We ran HSE06-D3(BJ)//r²SCAN+rVV10 on the etch step (*Si)2(*SiH)SiH + HF(g) → (*Si)2(*SiH)SiF + H2(g) (HF replacing H) on Si(100)-(2×1), with one H on each dimer atom (1.18 nm² cell) (remark: not checked against measurements) and found that its ΔE_ads before reaction (negative if bound) is -0.18 eV, its reaction energy at infinite separation of both reactants and products is -0.85 eV, its energy of reaction from the isolated reactants to the adsorbed products, without desorption is -0.91 eV and its energy change on desorption of the gaseous product is 0.07 eV. We ran RPBE//r²SCAN+rVV10 on the reaction Hf-O-H* + HfCl4 → Hf-O-HfCl3* + HCl (next cycle's ligand exchange; following O-H* + HfCl4 → O-HfCl3* + HCl and then O-HfCl3* + H2O → O-HfCl2(OH)* + HCl and then O-HfCl2(OH)* + H2O → O-HfCl(OH)2* + HCl and then O-HfCl(OH)2* + H2O → O-Hf(OH)3* + HCl; the grafted Hf is bonded to one O and one OH of the surface) on hydroxylated α-cristobalite SiO2(101) with 4.9 single silanols per nm² (lateral cell area of 1.63 nm²) (remark: not checked against measurements) and found that its adsorption energy of the reactant before it reacts (negative values mean binding) is -0.73 eV, its E_rxn (separated products vs. separated reactants) is 0.00 eV, its energy of reaction from isolated reactants to adsorbed products, before any product desorbs is 0.35 eV and its ΔE_des of the gaseous product is -0.35 eV.